DFT results

[r²SCAN] Al1 Pd1 Rh1 Zn1 (P4mm, No. 99): unit cell dimension a = 3.021 Å, lattice constant c = 5.957 Å, mass density = 9.213 g/cm^3, mean nearest-neighbour distance = 2.582 Å, min. internuclear distance = 2.545 Å
[r²SCAN] Co7 Ge6 Zr4 (Im-3m, No. 229), point defect Sr_Zr, 1-in-8 replacement: unit cell dimension a = 7.882 Å, avg. dopant–NN distance (12 neighbors) = 2.892 Å, lattice volume change on a per-atom basis = 2.171 %
[r²SCAN] In3GaAl3N7 (Cm), C substituting for N (site 7 of 7), 1 in 21: unit cell dimension a = 14.46 Å, b = 3.263 Å, lattice constant c = 8.082 Å, avg. dopant–NN distance (4 neighbors) = 2.066 Å, lattice volume change on a per-atom basis = 0.628 %
[PBEsol] Ge1 Ir1 Se1, film, in (001) orientation,, with a thickness of about 14 Å, orientation given in the ordered crystal's own axes: unit cell dimension a = 6.100 Å, b = 6.127 Å, mean nearest-neighbour distance = 2.408 Å, out-of-plane distance between the outermost atoms = 12.77 Å
[r²SCAN] CdZnO2 (Cm): unit cell dimension a = 11.26 Å, b = 3.371 Å, lattice constant c = 5.969 Å, conventional-cell β = 99.77 deg
[HSE06] Ca1 Hf1 N2 (R-3m, No. 166), point defect Mg_Ca, 1-in-16 replacement: unit cell dimension a = 3.274 Å, lattice constant c = 16.68 Å, avg. dopant–NN distance (6 neighbors) = 2.428 Å, lattice volume change on a per-atom basis = -0.714 %
[r²SCAN] Ag1 Cu2 Ni1 (P4/mmm, No. 123), point defect Fe_Ni, 1-in-8 replacement: unit cell dimension a = 2.706 Å, lattice constant c = 6.945 Å, avg. dopant–NN distance (12 neighbors) = 2.550 Å, lattice volume change on a per-atom basis = 0.738 %
[r²SCAN] Ba1 Fe1 P1 (P4/nmm, No. 129): unit cell dimension a = 3.835 Å, lattice constant c = 10.10 Å, mass density = 5.010 g/cm^3, mean nearest-neighbour distance = 2.548 Å, min. internuclear distance = 2.204 Å